crystal & space group & system & method & result \\
\hline
(001)-oriented rock salt HfC surface & Fm$\bar{3}$m & 11.6-Å-thick slab & DFT (LDA) & density of states within about 0.2 eV of the Fermi level 0.151 states/eV per atom \\
(11$\bar{2}$0)-oriented Cd$_{2}$SSe surface & P3m1 & 4.3-Å-thick slab & DFT-PBE & electron affinity 3.80 eV \\